{"compound": "Cu2In2NiRhZr2", "space_group": "P-4m2, #115", "system": "neutral V_Ni defect, 32-atom cell, from the pure elements", "method": "PBEsol", "defect formation energy [eV]": 1.21}
{"compound": "ordered NiGa0.8Al0.2 (101)", "space_group": "P4/mmm, #123", "system": "8.5 Å film", "method": "HSE06", "work function [eV]": 4.61}
{"compound": "InTe", "space_group": "R-3m", "system": "sheet, 3 layers", "method": "r2SCAN+D3(BJ)", "mean electron mass [m_e]": 0.31}
{"compound": "Au4InSb3", "space_group": "Cmmm", "method": "WC", "density of states within about 0.4 eV of the Fermi level [states/eV per atom]": 0.425}